When Bi3As5Te6 [Pm] (-1% biaxial strain in the (001) plane) is calculated with N12, the average volume per atom is 29 A^3/atom.
When Co$_5$Cu$_3$ [R$\bar{3}$m] (+1.5% biaxial strain in the (0001) plane) is calculated with PBEsol, the average volume per atom is 11 A^3/atom.
We ran r²SCAN on ZrNb$_2$MoC$_4$ [R$\bar{3}$m] and found that its average volume per atom is 11 A^3/atom.
When Hf3TiN2 [Amm2] (+0.5% biaxial strain in the (001) plane) is calculated with PBEsol, the average volume per atom is 14 A^3/atom.
We ran r²SCAN on Mg$_2$Pd$_6$B [Fm$\bar{3}$m] and found that its average volume per atom is 15 A^3/atom.
When TiAu$_4$ [Pnma] (+0.75% biaxial strain in the (001) plane) is calculated with EAM (force field), the average volume per atom is 18 A^3/atom.
We ran PBEsol on CuC$_2$N$_3$ [Pnma] (+1% biaxial strain in the (001) plane) and found that its average volume per atom is 14 A^3/atom.
We ran SevenNet-l3i5 (machine-learned potential) on K$_3$AlF$_6$ [Fm$\bar{3}$m] and found that its average volume per atom is 16 A^3/atom.